Computed values

crystal, space group, method, volume [Å³ per atom]
Hf3Rh2PdAl3, P-62m, PET-OMat-S (machine-learned potential), 17